Simulation summary

| compound | symmetry | system | theory | remark | result |
|---|---|---|---|---|---|
| a-InZnO (In:Zn = 1:2) | - | Zn atom (neighbours O at 1.95, 2.01, 2.18 and 2.44 Å; H at 1.63 Å; nearest metal Zn at 2.65 Å; 1.63 Å from the defect) at interstitial H (charge -1; as H on metal; nearest metals Zn at 1.6 Å, Zn at 1.7 Å, In at 2.8 Å, Zn at 2.8 Å and Zn at 3.3 Å) | HSE06 ΔSCF on r²SCAN geometries | not checked against measurements; a learned potential made the glass; usually not the lowest form at this charge; without the cell's charged background, about 0.2 eV higher per unit of positive charge | Zn 2p BE shift vs. mean Zn BE of the defect-free film 0.43 eV |
| α-Al$_{2}$O$_{3}$ | - | As substituting for O (As$_{O}$), net spin 0 μB at charge +3 and 1 μB at charge +2, in a metastable form at charge +3 | hybrid DFT (HSE06) | it has rearranged away from the named sites; one charge is never the lowest (negative U) | ΔQ (+3/+2) 3.65 amu^½ Å; maximum displacement of any atom between the q = +3 and q = +2 geometries 0.34 Å |
| the reaction C2H5* → CH3CH* + H* on Al/Cu-terminated η2-CuAl(001) (axes b < c < a) | - | - | rev-vdW-DF2 | - | transition-state C–H bond length for the bond being broken 1.65 Å; imaginary frequency of the transition state (magnitude, rigid slab) 1124 cm^-1; transition-state net Bader charge of the adsorbate -1.21 e; ΔZPE‡ (forward) -0.18 eV |
| gaseous SbCl2(NiPr2) | - | name: dichloro(diisopropylamido)antimony | binary-encounter-Bethe (BEB) theory on Hartree-Fock orbitals with an ωB97M-V threshold | not checked against measurements | total electron ionization cross section at 70 eV 27.6 Å²; total electron ionization cross section at 100 eV 26.7 Å²; total electron ionization cross section at 200 eV 21.0 Å²; total electron ionization cross section at 500 eV 12.2 Å²; total electron ionization cross section at 1000 eV 7.33 Å² |
| non-crystalline In–Ga–Zn oxide with [In]:[Ga]:[Zn] = 3:1:1 | - | O atom (bonded to 4 In; 3.22 Å from the defect) at an O vacancy holding two H (charge +2; as one H on metal and a hydroxyl; the missing O was bonded to 1 In and 2 Ga; nearest metals Ga at 1.9 Å, Ga at 2.2 Å, In at 2.8 Å, In at 3.4 Å and In at 3.5 Å) | DFT (r2SCAN) | not checked against measurements; a learned potential made the glass; without the cell's charged background, about 0.2 eV higher per unit of positive charge; with the core hole its sign may differ | O 1s binding energy shift without final-state effects, relative to the O average in the defect-free film 0.42 eV; initial-state O 1s core-level shift (CLS) from the same atom's binding energy in the pristine structure 0.30 eV |
| gaseous Te2 | - | name: ditellurium | binary-encounter-Bethe (BEB) theory on G0W0 levels//ωB97X-D3(BJ) | not checked against measurements | electron ionization (EI) cross-section peak energy 46 eV |
| gaseous GeF(dmamp) | - | name: (1-dimethylamino-2-methyl-2-propoxo)fluorogermanium | binary-encounter-Bethe (BEB) theory on G0W0 levels//ωB97X-D3(BJ) | this method missed its lab check | maximum of the total ionization cross section σ$_{ion}$(E) for electron collisions 25.3 Å² |
| wurtzite AlN | P63mc | Ca on Al's site next to Hf on Al's site, charge -1, spin 1/2, about C1 symmetry, nucleus: Al with 4 N at 1.81 to 1.90 Å, 3.29 Å from the atom with the most spin | hybrid DFT (HSE06) | - | ²⁷Al quadrupolar coupling constant -4.09 MHz; quadrupolar asymmetry parameter η$_{Q}$ 0.70; Voronoi atomic spin population ρ 0.008 electrons; s-orbital spin population in the atom's PAW sphere 0.004 electrons; p-projected spin magnetization within the atom's PAW sphere 0.003 electrons; d contribution to the site's PAW-sphere spin magnetisation 0.001 electrons |
| V_O + 2H defect close to the Al$_{2}$SiO$_{5}$/GaN(0001) interface | - | 0.8 Å into the amorphous Al2SiO5 from interface 1, the Ga face, (0001), of GaN against Al2SiO5 | DFT (r2SCAN) | one site in one model; not checked against measurements | E$_{bind}$ (positive = bound) referenced to 2 H atoms in vacuum, E$_{F}$ = E$_{C}$ of GaN 5.38 eV |
| a-GaZnO (Ga:Zn = 1:5) | - | O atom (neighbours Ga at 1.80 Å (which has 3 O), Ga at 1.86 Å (4 O), Zn at 1.99 Å (4 O); 2.76 Å from the defect) at an O vacancy (charge +2; the missing O was bonded to 2 Ga and 1 Zn; nearest metals Ga at 2.1 Å, Zn at 2.6 Å, Zn at 3.0 Å, Ga at 3.3 Å and Zn at 3.4 Å) | LAK with a full core hole on r²SCAN geometries | such values missed their lab check; a learned potential made the glass | O K-edge NEXAFS onset shift referenced to the same atom without the defect -0.56 eV; shift in the center of gravity of the O K-edge absorption relative to the same atom without the defect -0.07 eV |
| amorphous Ga-Zn oxide (Ga:Zn = 5:1) | - | Zn atom (bonded to 5 O; 3.09 Å from the defect) at interstitial H (charge +1; as a hydroxyl; nearest metals Ga at 2.5 Å, Ga at 2.5 Å, Ga at 2.8 Å, Zn at 3.1 Å and Zn at 3.3 Å) | DFT (r2SCAN) | not checked against measurements; a learned potential made the glass; without the cell's charged background, about 0.2 eV higher per unit of positive charge; with the core hole its sign may differ | Zn 1s binding energy shift without final-state effects, relative to the Zn average in the defect-free film 0.11 eV; initial-state Zn 1s core-level shift (CLS) from the same atom's binding energy in the pristine structure 0.17 eV |
| β-Si$_{3}$N$_{4}$(10$\bar{1}$0), initially bare, with 2 N replaced by 3 O at 0.8 per nm² | - | recoil ejection of SiO from the surface, kick along the outward normal to the group SiO as a whole with ligands that it shared with its neighbours, which has 3 Si-N and 1 O-Si bonds to the surface and whose Si lies 1.21 Å below the highest atom, 1.32 nm² cell at 0 K, one trajectory after a recoil of 14.74 eV | r²SCAN molecular dynamics | - | vertical displacement of SiO at 6.9 fs 0.53 Å; vertical displacement of SiO at 15.03 fs 1.05 Å; vertical displacement of SiO at 25.76 fs 1.54 Å; vertical displacement of SiO at 41.68 fs 2.05 Å; vertical displacement of SiO at 62.26 fs 2.54 Å; vertical displacement of SiO at 84.2 fs 3.03 Å |
| vitreous CaMgSi$_{2}$O$_{6}$ | - | reaction Ca-O + NH3 → Ca-NH2 + H-O of one molecule with one Ca-O bond, at one 2.31 Å bond picked for a low transition state and for a low product, with the attacked Ca bonded to 6 O, and the leaving O to 1 Si and 2 Ca at angles of 108° and 132° to the bond | transition-state theory on r²SCAN+rVV10 | not checked against measurements; a learned potential made the glass; other bonds change too; the search is unsure in glasses with a metal; the attacked bond doesn't fully break; no tunnelling or back reaction | log10 of the number of reactions per bond per second at 400 °C when equilibrated with the gas at 1 bar -0.1; log10 of the number of reactions per bond per second at 900 °C when equilibrated with the gas at 1 bar 2.1 |
| 180°-twisted CdBr$_{2}$ bilayer shifted halfway from AbC AcB to AbC BaC stacking | - | sites lettered from the bottom, anions in capitals | r²SCAN+rVV10 | not checked against measurements | relative energy ΔE (reference: AbC AcB stacking) 13.69 meV per unit cell; distance from the top atomic plane of the lower layer to the bottom atomic plane of the upper layer 3.312 Å |
| SiClI$_{2}$(ads) → SiClI(ads) + I(ads) on NiSi(010) (Ni/Si termination, b < a < c) | - | - | rev-vdW-DF2 | the barrier may be too low, as DFT didn't follow the whole path | transition-state Si–I bond length for the bond being broken 3.15 Å; imaginary frequency of the transition state (magnitude, rigid slab) 13 cm^-1; transition-state net Bader charge of the adsorbate -0.55 e; ΔZPE‡ (forward) -0.03 eV |
| bare Ni(111) | - | ordered monolayer of the phosphonic acid C6H7O3P (R-PO(OH)2 → RPO3* + H2, R = phenyl), 3.85 molecules per nm², 2 per cell | r²SCAN+rVV10 on rev-vdW-DF2 geometries | not checked against measurements | monolayer formation energy per molecule from the uncoated substrate and the vapor (negative values favorable) -1.75 eV; substrate workfunction (WF) before SAM deposition 5.01 eV |
| amorphous-phase Ga$_{2}$O$_{3}$ | - | O atom (bonded to 3 Ga; 2.85 Å from the defect) at interstitial H (charge -1; as H on metal; nearest metals Ga at 1.6 Å, Ga at 1.8 Å, Ga at 2.8 Å, Ga at 2.8 Å and Ga at 3.0 Å) | DFT (r2SCAN) | not checked against measurements; a learned potential made the glass; usually not the lowest form at this charge; includes a lasting rearrangement of the glass; without the cell's charged background, about 0.2 eV higher per unit of positive charge; with the core hole its sign may differ | O 1s binding energy shift without final-state effects, relative to the O average in the defect-free film 0.20 eV; initial-state O 1s core-level shift (CLS) from the same atom's binding energy in the pristine structure 0.09 eV |
| vitreous Zn$_{2}$SiO$_{4}$ | - | reaction Si-O + H2 → Si-H + H-O of one molecule with one Si-O bond, at one 1.6 Å bond picked for a low transition state, with the attacked Si bonded to 4 O, and the leaving O to 1 Si and 1 Zn at an angle of 109° to the bond, at the transition state | r²SCAN+rVV10 | a learned potential made the glass; reducing the cations instead may be far more favourable; the highest of 2 saddles; a higher saddle may lie on the way | distance of the departing oxygen atom from the attacked silicon atom 1.77 Å; Si(attacked)–H(attacking, from the molecule) distance 1.79 Å; distance d(H–H) between the molecule's attacking atom and the atom being transferred 2.04 Å; O···H distance (leaving atom to transferred atom) 1.01 Å |
| periclase (MgO) | - | Ga-Ti pair (Ga$_{Mg}$–Ti$_{Mg}$), charge 0, spin 1/2, about C2v symmetry, nucleus: Ga with 4 O at 2.08 to 2.24 Å, part of the defect, 2.62 Å from the atom with the most spin | DD-PBE0 on HSE06 geometries | this charge is never the stable one | C$_{Q}$(⁶⁹Ga) -37.1 MHz; Voronoi atomic spin population ρ -0.062 electrons |
| ZnO(0001) (wurtzite, hydroxylated, 5.6 bridging OH/nm²) | - | surface O atom (bonded to H and 2 Zn; accepting an H bond from O; 0.2 Å above the adsorbate-free surface's top heavy atom; one of 2 alike) beside intact adsorbed SiMe2(NMe2)2, coverage 0.92 per nm² | r²SCAN on r²SCAN+rVV10 geometries | the slab has an unscreened polarization field; a bond of the surface opens | ground-state QTAIM charge of O -1.26 e; O Bader charge (core-hole state, incl. hole charge) -0.82 e |
| non-crystalline In–Ga–Zn oxide with [In]:[Ga]:[Zn] = 1:1:2 | - | metal with a share of the trapped electrons at interstitial H (charge -1; with two electrons trapped on metals) | r²SCAN ΔSCF | not checked against measurements; a learned potential made the glass; most sites may ionize in a larger cell; some sites aren't minima in HSE06; most sites include a lasting rearrangement of the glass; most sites are probably less stable than at charge +1 | intersite spread in the chemical shift of the In 3d photoelectron binding energy (1σ, restricted to the 29 sites where that atom is In) 0.31 eV |
| HfZrO4 | Pc | C on O's site next to Y on Hf's site, polar orthorhombic phase, Hf and Zr in alternate (001) planes, charge 0, spin 1/2, on the O site with 2 Hf and 2 Zr at a mean 2.19 Å, about C1 symmetry, nucleus: Zr with 7 O at 1.99 to 2.28 Å, 4.54 Å from the atom with the most spin | hybrid DFT (HSE06) | this charge is never the stable one | Voronoi atomic spin population ρ 0.005 electrons; s-orbital spin population in the atom's PAW sphere 0.001 electrons; d contribution to the site's PAW-sphere spin magnetisation 0.004 electrons |
| O-doped Ge (Fd-3m, 3.12 at.% substitutional O, 1.4×10²¹ cm⁻³) | - | periodic array of neutral dopants, at the undoped r2SCAN lattice, second-lowest competing form, site symmetry -43m | DFT (r2SCAN) | not checked against measurements | relative energy versus the ground-state form with site point symmetry mm2 0.34 eV; mean radius R$_{1}$ of the first coordination shell of O 2.230 Å; shift of O away from its nominal lattice site 0.00 Å |
| gaseous YF3 | - | name: yttrium trifluoride | G0W0@ωB97X-D3(BJ)//ωB97X-D3(BJ) | not checked against measurements | BE of occupied level 7 (levels counted from the highest, degeneracies grouped) 36.5 eV |